DFT results

## ordered PdAlGe0.5Si0.5 [Pnma]
r2SCAN results
volume per atom: 16.6 A^3/atom

## NbCr2Y4SbO14 [C2]
PBEsol, Reuss's bound at 300 K results
Reuss-averaged bulk modulus at 300 K (PBEsol): 170.6 GPa

## Ca4DyO5 (calcium dysprosium oxide) [P63/mmc]
r2SCAN results
remark: 4f moments left out
largest atomic magnetic moment: 0.22 μB
magnetic polarization J: 0.00 T
energy gain of the FM state over the most stable alternative spin configuration: -25 meV per magnetic atom

## Rb-Ba-Bi compound RbBaBi [P-62m]
r2SCAN results
shear elastic modulus: 10 GPa
elastic modulus: 25 GPa

## LaCuO2 (lanthanum copper oxide) [P63/mmc]
r²SCAN, quasi-harmonic to first order results
mean linear thermal expansion coefficient at 300 K from r2SCAN: 3.3 ppm/K
mean αL (r²SCAN, 300–1000 K): 4.2 ppm/K
mode-averaged Grüneisen parameter at 300 K calculated with the r²SCAN functional: 0.53
r2SCAN thermal pressure coefficient at 300 K: 1.03 MPa/K
αa (300 K, r2SCAN): 3.1 ppm/K
linear thermal expansion coefficient along the b axis at 300 K (r2SCAN): 3.1 ppm/K

## NaAlBiSb3 [Pnma], temperature: 600, bands: hse06, carriers: holes, doping: 19
AMSET without the carriers' screening of phonons (r²SCAN's bands fitted to HSE06's, with spin-orbit coupling) results
hole mobility at 600 K (AMSET): 58 cm² V⁻¹ s⁻¹
hole mobility μh at 600 K along the second-highest-mobility axis (AMSET): 67 cm² V⁻¹ s⁻¹
POP share of the total hole scattering rate at 600 K (pure crystal): 84 %
1/τ_POP (holes, pure crystal, 600 K): 60.4 per ps
hole mobility at p = 10¹⁹ cm⁻³ and 600 K (AMSET): 48 cm² V⁻¹ s⁻¹
hole conductivity σp from AMSET (10¹⁹ holes/cm³, 600 K): 91 S/cm

## Zr-Ga compound Zr5Ga3 [P63/mcm]
r2SCAN results
K0: 113 GPa

## RhAlSi6 (rhodium aluminum silicide) [R-3], (02-21) facet
r2SCAN results
remark: may be polar
surface energy γ: 1.24 J m-2

## Pd-Au-Be compound PdAu2Be3 [P-3m1]
r2SCAN results
volume per atom: 12.2 A^3/atom

## Ga2MgSiN4 [I-42m]
r2SCAN results
K0: 194 GPa

## Na2Mg2Al(PO4)3 [C2]
r2SCAN results
calculated electronic band gap: 5.64 eV

## thallium(III) fluoride [R-3c]
r2SCAN results
electron density-of-states effective mass: 0.48 m₀
m*_DOS,h: 9.87 m₀
smallest splitting between the lowest and next conduction bands near the conduction band minimum: 4.41 eV
lightest principal electron mass: 0.44 m₀
m*e along the heaviest axis: 0.51 m₀
energy separation between the CBM and the opposite-spin conduction band edge: 0.00 eV